orthorhombic AuAgCa in Pnma, No. 62 / DFT (r2SCAN) / DOS at E$_{F}$ with SOC: 0.36 per eV per atom
monoclinic W$_{2}$Ta$_{6}$Ti in C2/m, No. 12 / DFT (r2SCAN) / DOS at E$_{F}$ with SOC: 1.00 per eV per atom / cohesive energy with SOC: 7.24 eV per atom
tetragonal Au$_{2}$AgMn in P4/mmm, No. 123 / DFT (r2SCAN) / DOS at E$_{F}$ with SOC: 0.31 per eV per atom
rhombohedral Ir$_{5}$Ni$_{2}$Y$_{2}$ in R-3m, No. 166 / DFT (r2SCAN) / DOS at E$_{F}$ with SOC: 0.84 per eV per atom / cohesive energy with SOC: 6.08 eV per atom